Relaxed structures from a DFT study of Ir on Al's site in InAl3As4 (P-43m)

They can include metastable forms and reference structures, such as a clean host or a free molecule. Learned potentials proposed many of the starting structures, and made any amorphous part.

A periodic cell (Al35As48In12Ir, charge -2, atomic moments summing to 1.3 μB), relaxed in r2SCAN:
96
Lattice="5.7807 11.5614 5.7807 5.7807 5.7807 -11.5614 -5.7807 11.5614 -5.7807" pbc="T T T"
In 0.067 17.405 -17.27
As 1.529 18.886 -15.732
Al 2.891 11.555 -14.447
Al 0.006 14.473 -14.445
Al 2.884 23.066 -14.411
As 1.506 15.853 -13.054
In 0.006 11.57 -11.566
Al 2.886 14.448 -11.575
In -0.065 17.404 -11.625
Al 2.893 20.245 -11.574
In 5.775 23.132 -11.556
In 5.734 11.512 -11.517
As 4.168 10.058 -10.075
As 1.488 13.094 -10.055
As -1.51 15.849 -10.059
As 4.288 15.821 -10.063
As 1.51 18.828 -10.074
As 4.28 21.615 -10.052
As 7.291 13.026 -10.044
As 7.3 18.833 -10.039
As 7.291 24.632 -10.048
Ir 5.763 8.782 -8.8
Al 0.01 8.662 -8.674
Al 2.859 11.552 -8.699
Al 5.784 14.419 -8.672
Al -0.021 14.458 -8.682
Al 2.882 17.321 -8.687
Al 0.002 20.215 -8.698
Al 5.774 20.236 -8.681
Al 2.892 23.121 -8.672
Al 2.925 5.807 -8.634
Al 8.69 17.326 -8.645
As 4.338 7.385 -7.4
As 1.505 10.045 -7.284
As 7.293 9.952 -7.336
As 4.276 13.031 -7.296
As -1.505 13.061 -7.296
As 1.509 15.817 -7.286
As 7.283 15.82 -7.28
As 4.266 18.837 -7.303
As 10.057 18.839 -7.257
As 1.499 21.608 -7.292
As 7.263 21.614 -7.308
As 4.267 24.639 -7.288
Al 2.885 2.891 -5.766
In 0.011 5.78 -5.772
Al 2.927 8.624 -5.827
Al -2.883 8.664 -5.782
In -0.001 11.55 -5.79
In 5.847 11.496 -5.847
Al 2.903 14.417 -5.791
Al 8.687 14.454 -5.76
In 0.005 17.331 -5.781
In 5.781 17.342 -5.779
Al 2.893 20.225 -5.787
Al 8.643 20.245 -5.782
Al -2.897 14.399 -5.737
As 1.534 7.269 -4.268
As -1.478 10.026 -4.281
As 4.289 10.046 -4.309
As 1.514 13.048 -4.272
As 7.282 13.059 -4.28
As -1.491 15.827 -4.277
As 4.275 15.819 -4.282
As 10.068 15.857 -4.275
As 1.514 18.841 -4.272
As 7.287 18.835 -4.271
As 4.282 21.611 -4.285
Al 0.001 2.879 -2.857
Al 2.876 5.744 -2.87
Al 0.016 8.64 -2.9
Al -2.874 11.544 -2.913
Al 2.906 11.524 -2.905
Al 0.001 14.434 -2.889
Al 5.79 14.44 -2.888
Al 2.893 17.32 -2.889
Al 0.013 20.229 -2.879
Al 2.895 23.102 -2.884
As 1.503 4.255 -1.464
As -1.498 7.282 -1.513
As 4.275 7.275 -1.513
As 1.518 10.031 -1.504
As -1.499 13.052 -1.505
As 4.265 13.059 -1.512
As 1.502 15.828 -1.496
As 7.285 15.831 -1.504
As 4.274 18.837 -1.512
As -1.508 18.854 -1.511
As 1.502 21.617 -1.494
Al 2.885 8.635 0.013
In 0.015 11.555 -0.005
In 5.779 11.558 0.003
Al 2.893 14.442 0.012
As 4.277 10.04 1.506
As 7.285 13.059 1.52
As 4.285 15.828 1.513

A periodic cell (Al35As48In12Ir, charge -1, atomic moments summing to 0.6 μB), relaxed in r2SCAN:
96
Lattice="5.7807 11.5614 5.7807 5.7807 5.7807 -11.5614 -5.7807 11.5614 -5.7807" pbc="T T T"
Al 2.882 11.577 -14.443
Al -0.001 14.502 -14.448
Al 2.885 23.053 -14.445
As 1.496 15.899 -13.068
As 4.251 24.627 -13.07
As 4.26 13.07 -13.045
In 0.002 11.596 -11.57
Al 2.878 14.479 -11.574
In -0.054 17.457 -11.629
In 5.824 5.899 -11.494
In 5.734 11.497 -11.512
Al 2.921 20.235 -11.548
In 5.78 23.154 -11.55
As 1.539 13.069 -10.061
As 4.289 15.833 -10.06
As -1.492 15.87 -10.082
As 1.514 18.85 -10.057
As 4.278 9.927 -10.015
As 7.288 13.027 -10.049
As 7.298 18.854 -10.038
As 4.292 21.634 -10.046
As 7.287 24.662 -10.043
Al 2.877 5.837 -8.654
Ir 5.79 8.579 -8.677
Al -0.012 8.682 -8.672
Al 2.9 11.497 -8.692
Al 5.785 14.422 -8.674
Al 0.023 14.467 -8.715
Al 2.891 17.333 -8.682
Al 8.678 17.334 -8.659
Al 5.78 20.243 -8.668
Al 2.897 23.137 -8.673
As -1.481 13.08 -7.351
As 4.179 7.43 -7.287
As 7.297 9.907 -7.337
As 1.473 10.068 -7.275
As 4.275 13.031 -7.305
As 1.519 15.829 -7.29
As 7.278 15.831 -7.284
As 4.261 18.855 -7.3
As 10.043 18.862 -7.286
As 1.503 21.633 -7.288
As 7.267 21.634 -7.295
As 4.268 24.665 -7.295
In 5.821 11.482 -5.852
Al 2.887 2.912 -5.775
In -0.005 5.797 -5.778
Al -2.893 8.692 -5.777
In -0.018 11.591 -5.786
Al 2.902 14.422 -5.793
Al -2.816 14.472 -5.834
Al 8.682 14.472 -5.764
In 5.768 17.346 -5.789
In 0.029 17.364 -5.789
Al 2.89 20.244 -5.784
Al 8.643 20.248 -5.784
Al 2.814 8.687 -5.73
As -1.504 10.07 -4.275
As 4.275 10.064 -4.284
As 1.516 13.063 -4.267
As 7.281 13.054 -4.296
As -4.162 13.203 -4.272
As -1.459 15.847 -4.295
As 4.273 15.827 -4.286
As 10.061 15.898 -4.272
As 1.517 18.869 -4.26
As 7.257 18.858 -4.285
As 4.279 21.634 -4.294
As 1.476 7.28 -4.224
Al -0.002 2.901 -2.881
Al 2.889 5.772 -2.884
Al -0.023 8.668 -2.865
Al 5.785 8.677 -2.902
Al 2.896 11.548 -2.884
Al -2.875 11.611 -2.901
Al 5.785 14.444 -2.898
Al 0.019 14.459 -2.887
Al 2.893 17.336 -2.891
Al -0.002 20.243 -2.866
Al 2.887 23.121 -2.899
As 1.506 4.284 -1.497
As 4.28 7.291 -1.516
As 1.508 10.043 -1.491
As -1.476 13.078 -1.497
As 4.264 13.077 -1.508
As 7.279 15.849 -1.508
As 1.505 15.854 -1.489
As 4.26 18.859 -1.51
As 1.49 21.656 -1.478
Al 2.886 8.642 0.011
In 0.017 11.567 0.009
In 5.774 11.569 0.003
Al 2.892 14.461 0.012
As 4.275 10.049 1.505
As 7.283 13.077 1.509
As 4.27 15.854 1.511

A periodic cell (Al35As48In12Ir, charge +1, atomic moments summing to 0.6 μB), relaxed in r2SCAN:
96
Lattice="5.7807 11.5614 5.7807 5.7807 5.7807 -11.5614 -5.7807 11.5614 -5.7807" pbc="T T T"
As 1.51 18.914 -15.751
Al 2.888 11.557 -14.444
Al -0.001 14.463 -14.447
Al 2.918 17.34 -14.404
As 4.278 13.055 -13.054
As 1.503 15.842 -13.053
As 4.268 24.63 -13.063
In -0.015 11.585 -11.562
Al 2.898 14.456 -11.551
In 0.007 17.392 -11.588
In 5.765 5.836 -11.526
In 5.794 11.553 -11.534
Al 2.939 20.203 -11.539
As 1.5 13.078 -10.05
As 4.29 15.846 -10.062
As -1.508 15.869 -10.079
As 1.511 18.856 -10.053
As 4.289 21.632 -10.056
As 4.257 9.987 -10.008
As 7.293 24.644 -10.037
Ir 5.781 8.699 -8.678
Al -2.903 11.573 -8.666
Al -0.004 14.483 -8.67
Al 5.786 14.458 -8.673
Al 2.899 17.34 -8.676
Al 8.671 17.342 -8.665
Al 0.009 20.242 -8.67
Al 5.783 20.238 -8.668
Al 2.893 23.118 -8.671
Al 2.861 11.573 -8.645
As 4.285 7.359 -7.362
As 7.304 9.97 -7.329
As 1.475 10.071 -7.289
As -1.522 13.083 -7.281
As 4.275 13.072 -7.299
As 1.511 15.848 -7.284
As 7.28 15.847 -7.282
As 4.257 18.869 -7.297
As 10.049 18.868 -7.286
As 1.503 21.628 -7.282
As 7.27 21.636 -7.279
As 4.26 24.65 -7.296
Al 2.885 2.903 -5.783
Al -2.898 8.685 -5.766
Al 2.874 8.725 -5.784
In 5.773 11.544 -5.818
In -0.005 11.591 -5.77
Al -2.872 14.506 -5.777
Al 2.895 14.457 -5.782
Al 8.663 14.454 -5.786
In 0.023 17.377 -5.787
In 5.756 17.352 -5.799
Al 2.886 20.248 -5.774
Al 8.624 20.212 -5.794
As 1.516 7.285 -4.295
As -1.504 10.07 -4.274
As 4.289 10.063 -4.283
As 7.289 13.049 -4.294
As 1.523 13.073 -4.274
As -1.467 15.85 -4.28
As 4.274 15.844 -4.281
As 10.057 15.844 -4.283
As 1.514 18.869 -4.255
As 7.252 18.859 -4.277
As 4.267 21.641 -4.275
Al -0.001 2.903 -2.89
Al 2.896 5.795 -2.891
Al 0.013 8.675 -2.888
Al 2.899 11.562 -2.89
Al 0.029 14.46 -2.887
Al 5.78 14.451 -2.908
Al -2.864 17.338 -2.92
Al 2.891 17.343 -2.886
Al 8.647 17.346 -2.935
Al 5.753 20.244 -2.889
Al -0.004 20.251 -2.878
As 1.499 4.29 -1.5
As 4.277 7.3 -1.514
As 1.518 10.054 -1.504
As -1.473 13.076 -1.504
As 4.275 13.08 -1.514
As 1.512 15.848 -1.496
As 7.285 15.852 -1.513
As 4.254 18.866 -1.504
As 1.493 21.653 -1.47
Al 2.901 8.674 0.003
In 0.03 11.566 0.009
In 5.779 11.576 0
Al 2.896 14.458 0.002
In 0.011 17.36 0.006
In 5.764 17.352 -0.008
As 1.514 7.287 1.515
As 4.279 10.068 1.508
As 1.519 13.08 1.518
As 7.284 13.083 1.511
As 4.275 15.846 1.506

A periodic cell (Al17As24In6Ir, charge +2), relaxed in HSE06:
48
Lattice="-5.7807 -5.7807 5.7807 -5.7807 5.7807 5.7807 -5.7807 0 -11.5614" pbc="T T T"
As -7.261 1.575 -7.327
Al -8.675 -2.807 -5.788
In -11.542 0.016 -5.781
In -5.724 0.017 -5.779
Al -8.684 2.971 -5.751
As -7.283 -1.471 -4.283
As -10.064 1.532 -4.288
As -10.114 -4.193 -4.203
As -13.027 -1.556 -4.195
Ir -11.576 -2.88 -2.868
Al -8.665 0.042 -2.946
Al -2.898 -0.004 -2.882
Al -11.572 2.908 -2.88
Al -5.795 2.898 -2.858
Al -14.473 0.036 -2.816
As -10.108 -1.555 -1.564
As -7.262 -4.261 -1.496
As -15.859 -1.473 -1.475
As -4.279 -1.507 -1.502
As -13.083 1.536 -1.473
As -7.311 1.498 -1.499
As -10.056 4.267 -1.496
Al -8.662 -2.944 0.021
In -11.602 0.016 0.013
In -5.796 -0.013 -0.01
In -0.072 0.02 0.015
Al -8.671 2.886 0.016
As -10.067 -4.257 1.535
As -13.079 -1.468 1.538
As -7.31 -1.505 1.495
As -1.522 -1.511 1.515
As -10.05 1.486 1.501
As -4.318 1.519 1.514
As -7.297 4.275 1.518
Al -2.908 0.014 2.831
Al -5.785 -2.885 2.874
Al -8.679 -0.015 2.899
Al -11.551 2.896 2.877
Al -5.811 2.898 2.92
Al -14.456 0.018 2.969
As -7.294 -4.254 4.265
As -10.049 -1.507 4.3
As -4.285 -1.473 4.266
As -7.311 1.489 4.298
Al -8.697 -2.941 5.781
In -11.56 -0.013 5.803
Al -8.691 2.886 5.787
As -10.048 1.494 7.298

A periodic cell (Al17As24In6Ir), relaxed in HSE06 with forces of up to 0.10 eV/Å left:
48
Lattice="-5.7807 -5.7807 5.7807 -5.7807 5.7807 5.7807 -5.7807 0 -11.5614" pbc="T T T"
As -7.302 -1.468 -10.026
As -10.066 -1.511 -7.252
As -7.406 1.623 -7.328
In -5.773 0.108 -5.891
Al -8.583 -2.865 -5.808
In -11.569 -5.671 -5.674
In -11.601 -0.097 -5.685
Al -8.762 2.918 -5.75
As -7.213 -1.455 -4.338
As -10.089 1.481 -4.261
As -9.937 -4.163 -4.225
As -13.102 -1.612 -4.122
Ir -11.565 -2.999 -2.896
Al -8.637 -0.011 -2.943
Al -2.891 0.006 -2.891
Al -11.564 2.9 -2.892
Al -14.493 -0.006 -2.836
As -10.029 -1.625 -1.659
As -7.219 -4.275 -1.519
As -4.267 -1.511 -1.508
As -13.036 1.484 -1.518
As -7.297 1.51 -1.532
As -10.042 4.308 -1.536
In -11.522 -0.099 -0.101
Al -8.636 -2.915 -0.041
In -5.809 -0.011 -0.02
Al -8.68 2.899 -0.018
As -10.056 1.459 1.449
As -10.036 -4.262 1.479
As -13.056 -1.511 1.471
As -7.3 -1.516 1.499
As -4.346 1.504 1.518
As -7.293 4.271 1.509
Al -11.525 2.894 2.841
Al -11.553 -2.894 2.869
Al -5.795 -2.891 2.911
Al -14.383 0.014 2.884
Al -8.674 -0.003 2.89
Al -2.957 0.02 2.9
Al -5.822 2.891 2.94
As -7.31 -4.261 4.303
As -10.045 -1.52 4.281
As -7.292 1.458 4.333
As -4.355 4.324 4.337
Al -8.707 -2.912 5.826
In -11.534 -0.011 5.796
Al -8.665 2.898 5.803
As -10.053 1.511 7.313

A periodic cell (Al17As24In6Ir, charge -1, net moment 1 μB), relaxed in HSE06:
48
Lattice="-5.7807 -5.7807 5.7807 -5.7807 5.7807 5.7807 -5.7807 0 -11.5614" pbc="T T T"
As -7.291 -1.432 -10.019
Al -8.69 0.092 -8.63
As -10.038 -1.476 -7.274
As -7.404 1.675 -7.228
Al -8.569 -2.872 -5.853
In -5.817 0.117 -5.841
In -11.541 -5.664 -5.708
In -11.611 -0.095 -5.704
Al -8.79 2.909 -5.688
As -9.953 -4.112 -4.317
As -7.246 -1.468 -4.308
As -13.059 -1.664 -4.198
As -10.117 1.461 -4.219
Ir -11.571 -3.06 -2.887
Al -5.771 -2.875 -2.906
Al -14.435 -0.069 -2.883
Al -8.708 -0.073 -2.878
Al -2.9 0.012 -2.88
Al -11.573 2.909 -2.881
Al -5.816 2.903 -2.904
As -10.085 -1.669 -1.564
As -7.261 -4.247 -1.485
As -4.28 -1.496 -1.484
As -13.022 1.461 -1.539
As -7.332 1.504 -1.526
As -10.069 4.345 -1.525
In -11.524 -0.096 -0.059
Al -8.66 -2.874 0.02
In -5.817 0.016 0
Al -8.7 2.922 -0.02
As -10.057 -4.258 1.517
As -13.102 -1.475 1.512
As -7.283 -1.496 1.539
As -10.073 1.497 1.472
As -4.323 1.531 1.507
As -7.299 4.286 1.507
Al -5.766 -2.878 2.922
Al -8.682 0.029 2.9
Al -14.448 0.09 2.87
Al -5.812 2.903 2.928
As -7.305 -4.255 4.285
As -10.077 -1.499 4.263
As -7.291 1.492 4.331
As -4.333 4.309 4.326
Al -8.703 -2.876 5.786
In -11.545 0.015 5.796
Al -8.66 2.921 5.823
As -10.033 1.502 7.325

A periodic cell (Al17As24In6Ir, charge -2, net moment 2 μB), relaxed in HSE06:
48
Lattice="-5.7807 -5.7807 5.7807 -5.7807 5.7807 5.7807 -5.7807 0 -11.5614" pbc="T T T"
As -7.288 -1.467 -10.035
Al -8.696 0.018 -8.612
As -10.07 -1.523 -7.254
As -7.361 1.559 -7.283
Al -8.627 -2.92 -5.788
In -5.832 0.053 -5.837
Al -8.717 2.858 -5.771
In -11.511 -5.729 -5.729
In -11.612 -0.067 -5.71
As -9.976 -4.23 -4.281
As -7.269 -1.495 -4.28
As -10.083 1.483 -4.251
As -13.04 -1.584 -4.176
Ir -11.563 -3.044 -2.901
Al -5.785 -2.886 -2.897
Al -8.69 -0.031 -2.864
Al -2.892 0.017 -2.89
Al -11.564 2.884 -2.891
As -10.088 -1.593 -1.607
As -7.279 -4.274 -1.505
As -4.278 -1.496 -1.499
As -13.042 1.485 -1.528
As -7.29 1.528 -1.519
As -10.057 4.31 -1.525
In -11.509 -0.068 -0.075
Al -8.691 -2.846 -0.042
In -5.801 0.014 0.003
Al -8.69 2.912 -0.013
As -10.044 -4.275 1.476
As -13.053 -1.523 1.473
As -7.296 -1.503 1.519
As -10.072 1.507 1.488
As -4.285 1.507 1.507
As -7.286 4.286 1.501
Al -14.427 0.013 2.834
Al -11.552 -2.889 2.859
Al -5.797 -2.887 2.922
Al -8.673 0.032 2.891
Al -5.782 2.894 2.898
As -7.303 -4.274 4.307
As -10.051 -1.506 4.262
As -7.276 1.509 4.295
As -4.294 4.281 4.279
Al -8.655 -2.845 5.826
In -11.544 0.013 5.776
Al -8.657 2.913 5.799
As -10.06 1.529 7.302
Al -8.658 -0.027 8.646

A periodic cell (Al17As24In6Ir, charge +1, net moment 1 μB), relaxed in HSE06:
48
Lattice="-5.7807 -5.7807 5.7807 -5.7807 5.7807 5.7807 -5.7807 0 -11.5614" pbc="T T T"
As -10.065 -1.507 -7.273
As -7.337 1.597 -7.344
In -5.745 0.061 -5.851
Al -8.62 -2.844 -5.798
Al -8.722 2.933 -5.756
In -11.599 -5.725 -5.72
In -11.57 -0.051 -5.737
As -7.235 -1.464 -4.319
As -10.08 1.498 -4.275
As -10.015 -4.19 -4.218
As -13.086 -1.585 -4.172
Al -8.639 0.014 -2.952
Ir -11.558 -2.917 -2.887
Al -2.889 -0.003 -2.888
Al -11.566 2.904 -2.888
Al -5.779 2.883 -2.889
Al -14.49 0.014 -2.834
As -10.04 -1.583 -1.598
As -7.23 -4.28 -1.507
As -4.271 -1.516 -1.516
As -13.056 1.5 -1.504
As -7.296 1.494 -1.517
As -10.04 4.283 -1.521
Al -8.636 -2.942 -0.007
In -11.559 -0.047 -0.046
In -5.792 -0.018 -0.022
Al -8.667 2.886 -0.006
As -10.051 -4.272 1.499
As -13.063 -1.501 1.498
As -7.296 -1.51 1.488
As -1.523 -1.496 1.522
As -10.043 1.465 1.469
As -4.328 1.503 1.514
As -7.293 4.266 1.514
Al -5.792 -2.894 2.886
Al -14.407 0.009 2.922
Al -8.671 -0.017 2.891
Al -2.936 0.005 2.865
Al -11.534 2.884 2.852
Al -5.812 2.888 2.928
As -7.296 -4.262 4.287
As -10.052 -1.514 4.284
As -7.299 1.468 4.312
As -4.322 4.31 4.319
Al -8.712 -2.932 5.792
In -11.545 -0.02 5.801
Al -8.677 2.889 5.788
As -10.051 1.503 7.298

A periodic cell (Al17As24In6Ir, charge +4), relaxed in HSE06:
48
Lattice="-5.7807 -5.7807 5.7807 -5.7807 5.7807 5.7807 -5.7807 0 -11.5614" pbc="T T T"
As -7.267 1.63 -7.372
Al -8.678 -2.791 -5.816
In -11.527 0.022 -5.771
In -5.698 -0.024 -5.729
Al -8.682 2.985 -5.729
As -7.297 -1.475 -4.268
As -10.058 1.538 -4.29
As -13.058 4.255 -4.265
As -10.102 -4.133 -4.157
As -13.051 -1.553 -4.183
Ir -11.575 -2.858 -2.872
Al -2.888 -0.006 -2.883
Al -8.66 0.051 -2.939
Al -11.568 2.885 -2.879
Al -14.487 0.048 -2.823
Al -5.803 2.901 -2.84
As -10.097 -1.544 -1.568
As -7.297 -4.235 -1.514
As -4.245 -1.512 -1.5
As -13.092 1.542 -1.474
As -7.298 1.497 -1.485
As -10.075 4.254 -1.494
Al -8.66 -2.922 0.021
In -11.622 0.019 0.006
In -5.785 -0.021 -0.016
In -0.09 -0.029 -0.038
Al -8.679 2.877 0.006
As -10.073 -4.226 1.537
As -13.07 -1.46 1.548
As -7.294 -1.5 1.486
As -10.027 1.471 1.506
As -4.268 1.539 1.542
As -7.317 4.272 1.51
Al -2.898 -0.033 2.824
Al -5.775 -2.871 2.855
Al -8.684 -0.063 2.902
Al -11.534 2.881 2.879
Al -5.841 2.873 2.913
Al -14.459 -0.022 2.984
As -7.282 -4.219 4.259
As -10.065 -1.511 4.308
As -4.296 -1.461 4.261
As -7.348 1.473 4.295
Al -8.697 -2.923 5.775
In -11.574 -0.014 5.796
Al -8.682 2.875 5.808
As -10.066 1.491 7.289
As -10.071 -1.489 10.064

A periodic cell (Al17As24In6Ir, charge -4), relaxed in HSE06 with forces of up to 0.11 eV/Å left:
48
Lattice="-5.7807 -5.7807 5.7807 -5.7807 5.7807 5.7807 -5.7807 0 -11.5614" pbc="T T T"
As -7.28 -1.46 -10.033
Al -8.66 0.024 -8.564
As -7.251 1.575 -7.349
As -10.068 -1.534 -7.231
In -5.917 0.022 -5.803
Al -8.657 2.796 -5.823
Al -8.703 -2.981 -5.722
As -10.079 1.485 -4.258
As -10.098 -4.218 -4.204
As -13.031 -1.585 -4.2
As -7.339 -1.531 -4.219
Ir -11.565 -2.907 -2.891
Al -5.829 -2.877 -2.852
Al -2.903 0.033 -2.881
Al -11.569 2.864 -2.882
Al -8.737 -0.024 -2.805
As -10.106 -1.588 -1.564
As -7.337 -4.269 -1.489
As -4.297 -1.474 -1.483
As -13.058 1.488 -1.505
As -7.289 1.563 -1.499
As -10.084 4.32 -1.505
In -11.499 -0.054 -0.053
Al -8.724 -2.809 -0.007
In -17.23 0.018 0.038
In -5.806 0.046 0.029
Al -8.708 2.938 0.002
As -10.076 -4.289 1.483
As -13.07 -1.535 1.464
As -4.247 1.513 1.509
As -10.094 1.56 1.531
As -7.287 4.307 1.506
As -7.296 -1.471 1.562
Al -14.48 0.016 2.804
Al -11.562 -2.865 2.853
Al -5.802 -2.865 2.95
Al -8.681 0.083 2.907
Al -5.755 2.905 2.875
As -10.068 -1.474 4.248
As -7.288 -4.291 4.316
As -7.266 1.564 4.276
Al -8.633 -2.811 5.809
In -5.855 -0.057 5.849
In -11.561 0.045 5.771
Al -8.657 2.938 5.804
As -10.077 1.56 7.301
Al -8.622 -0.021 8.604
As -10.021 -1.53 10.019

A periodic cell (Al17As24In6Ir, charge -3, net moment 1 μB), relaxed in HSE06:
48
Lattice="-5.7807 -5.7807 5.7807 -5.7807 5.7807 5.7807 -5.7807 0 -11.5614" pbc="T T T"
As -7.275 -1.454 -10.035
Al -8.647 0.067 -8.599
As -10.024 -1.511 -7.262
As -7.284 1.617 -7.301
Al -8.648 -2.963 -5.777
In -5.878 0.054 -5.812
Al -8.704 2.816 -5.775
In -11.474 -5.725 -5.739
As -13.068 -1.625 -4.262
As -7.298 -1.522 -4.258
As -10.065 -4.163 -4.249
As -10.092 1.458 -4.242
Ir -11.569 -2.896 -2.89
Al -5.803 -2.881 -2.871
Al -2.899 0.019 -2.884
Al -11.568 2.872 -2.886
Al -8.729 -0.071 -2.829
As -7.308 -4.259 -1.482
As -10.063 -1.632 -1.515
As -4.287 -1.486 -1.482
As -13.04 1.459 -1.529
As -7.314 1.529 -1.517
As -10.08 4.325 -1.515
Al -8.675 -2.835 0.039
In -11.514 -0.09 -0.05
In -5.809 0.033 0.016
Al -8.706 2.925 -0.013
As -10.071 -4.283 1.503
As -13.108 -1.509 1.487
As -10.089 1.531 1.501
As -4.268 1.522 1.495
As -7.29 4.296 1.497
As -7.268 -1.479 1.573
Al -14.487 0.064 2.828
Al -11.594 -2.872 2.851
Al -5.765 -2.874 2.941
Al -8.678 0.064 2.899
Al -5.774 2.901 2.885
As -10.088 -1.483 4.225
As -7.286 -4.284 4.29
As -7.266 1.532 4.294
As -4.274 4.259 4.269
Al -8.678 -2.837 5.756
In -5.832 -0.09 5.834
In -11.548 0.031 5.776
Al -8.65 2.925 5.809
As -10.046 1.527 7.309
Al -8.625 -0.069 8.618

A periodic cell (Al17As24In6Ir, charge +3, net moment 1 μB), relaxed in HSE06 with forces of up to 0.10 eV/Å left:
48
Lattice="-5.7807 -5.7807 5.7807 -5.7807 5.7807 5.7807 -5.7807 0 -11.5614" pbc="T T T"
As -7.259 1.6 -7.353
Al -8.674 -2.799 -5.808
In -11.531 0.013 -5.779
In -5.706 -0.007 -5.761
Al -8.681 2.975 -5.743
As -7.286 -1.477 -4.281
As -10.059 1.531 -4.293
As -13.069 4.257 -4.27
As -10.105 -4.17 -4.188
As -13.037 -1.563 -4.189
Ir -11.568 -2.877 -2.877
Al -8.659 0.043 -2.949
Al -2.89 -0.013 -2.886
Al -11.569 2.891 -2.883
Al -5.796 2.897 -2.853
Al -14.478 0.039 -2.822
As -10.097 -1.557 -1.573
As -7.273 -4.253 -1.509
As -15.852 -1.483 -1.488
As -4.261 -1.514 -1.504
As -13.085 1.534 -1.476
As -7.301 1.492 -1.498
As -10.063 4.254 -1.5
Al -8.656 -2.941 0.019
In -11.608 0.012 0.006
In -5.788 -0.021 -0.016
In -0.081 -0.008 -0.015
Al -8.668 2.877 0.007
As -10.068 -4.247 1.534
As -13.073 -1.468 1.539
As -7.301 -1.507 1.487
As -10.034 1.475 1.497
As -4.293 1.524 1.525
As -7.301 4.269 1.511
Al -2.9 -0.013 2.823
Al -5.779 -2.883 2.86
Al -8.679 -0.043 2.897
Al -11.538 2.885 2.872
Al -5.822 2.882 2.917
Al -14.454 -0.006 2.975
As -7.287 -4.242 4.258
As -10.053 -1.513 4.3
As -4.289 -1.471 4.257
As -7.325 1.475 4.294
Al -8.696 -2.938 5.774
In -11.565 -0.018 5.796
Al -8.685 2.875 5.793
As -10.056 1.488 7.29

A periodic cell (Al17As24In6Ir, net moment 2 μB), relaxed in HSE06:
48
Lattice="-5.7807 -5.7807 5.7807 -5.7807 5.7807 5.7807 -5.7807 0 -11.5614" pbc="T T T"
As -7.281 -1.476 -10.042
Al -8.657 0.063 -8.678
As -10.022 -1.481 -7.299
As -7.303 1.627 -7.276
In -11.559 -5.726 -5.753
Al -8.621 -2.874 -5.826
In -11.571 -0.062 -5.758
In -5.782 0.055 -5.814
Al -8.724 2.909 -5.732
As -10.046 -4.154 -4.282
As -7.263 -1.493 -4.301
As -10.082 1.47 -4.258
Ir -11.565 -2.891 -2.888
Al -8.69 -0.05 -2.898
Al -14.437 -0.05 -2.883
Al -2.892 -0.01 -2.89
Al -11.564 2.89 -2.891
Al -5.813 2.889 -2.9
As -7.264 -4.267 -1.491
As -10.045 -1.624 -1.499
As -4.27 -1.516 -1.498
As -13.045 1.472 -1.523
As -7.318 1.488 -1.522
As -10.062 4.302 -1.52
Al -8.634 -2.916 0.049
In -11.552 -0.06 -0.025
In -5.796 -0.006 -0.013
Al -8.686 2.894 -0.016
As -10.061 -4.277 1.522
As -13.101 -1.478 1.52
As -7.267 -1.505 1.53
As -10.062 1.488 1.483
As -4.302 1.512 1.493
As -7.293 4.266 1.499
Al -5.752 -2.891 2.899
Al -8.673 0.004 2.889
Al -14.468 0.063 2.896
Al -11.552 2.89 2.878
Al -5.796 2.888 2.904
As -7.285 -4.275 4.26
As -10.076 -1.507 4.25
As -7.285 1.485 4.3
As -4.301 4.285 4.299
Al -8.712 -2.917 5.735
In -11.547 -0.007 5.789
Al -8.659 2.894 5.8
As -7.301 -1.624 7.282
As -10.029 1.487 7.302

A periodic cell (Al17As24In6Ir), relaxed in HSE06:
48
Lattice="-5.7807 -5.7807 5.7807 -5.7807 5.7807 5.7807 -5.7807 0 -11.5614" pbc="T T T"
As -7.299 -1.473 -10.03
As -7.381 1.609 -7.348
As -10.058 -1.513 -7.247
In -5.77 0.104 -5.889
Al -8.592 -2.87 -5.787
Al -8.754 2.911 -5.769
In -11.572 -5.676 -5.678
In -11.596 -0.094 -5.694
As -7.209 -1.451 -4.334
As -10.086 1.478 -4.268
As -9.965 -4.174 -4.206
As -13.122 -1.6 -4.153
Ir -11.566 -2.943 -2.892
Al -8.631 -0.006 -2.937
Al -2.891 0.006 -2.89
Al -11.565 2.895 -2.89
Al -14.497 -0.003 -2.843
As -10.006 -1.611 -1.628
As -7.216 -4.282 -1.51
As -4.268 -1.512 -1.51
As -13.043 1.48 -1.51
As -7.296 1.51 -1.522
As -10.045 4.303 -1.532
In -11.527 -0.095 -0.093
Al -8.625 -2.919 -0.026
In -5.807 -0.015 -0.023
Al -8.683 2.899 -0.012
As -10.043 -4.263 1.481
As -13.065 -1.51 1.466
As -7.292 -1.512 1.502
As -10.057 1.458 1.454
As -4.347 1.498 1.511
As -7.292 4.272 1.51
Al -11.529 2.89 2.845
Al -11.562 -2.892 2.87
Al -5.787 -2.889 2.909
Al -14.388 0.013 2.893
Al -8.673 -0.004 2.891
Al -2.954 0.014 2.891
Al -5.818 2.889 2.935
As -7.303 -4.261 4.301
As -10.054 -1.518 4.275
As -7.289 1.458 4.328
As -4.356 4.327 4.333
Al -8.718 -2.915 5.81
In -11.534 -0.016 5.799
Al -8.662 2.899 5.796
As -10.053 1.513 7.304
